DFT results

| crystal | case | method | remark | log₁₀ of the uptake-rate ratio of WC(0001) to SiO2 at 150 °C | log₁₀ of the uptake-rate ratio of WC(0001) to SiO2 at 250 °C | log₁₀ of the uptake-rate ratio of WC(0001) to SiO2 at 350 °C |
|---|---|---|---|---|---|---|
| bare WC(0001), ending in W versus amorphous SiO2 with 4.1 OH per nm² | initial uptake of bis(cyclopentadienyl)ruthenium with no inhibitor, precursor at 10 Pa | transition-state theory on optB88-vdW//r2SCAN+rVV10 (no better than guessing on published processes) | r2SCAN+rVV10 missed its lab check on sticking probabilities; first steps on ideal surfaces, not a film's selectivity; one patch of a glass that a learned potential made; the slab has a lower form; this approach missed its lab check on selectivity; uptake on WC(0001) may be too high | 14.4 | 11.6 | 9.7 |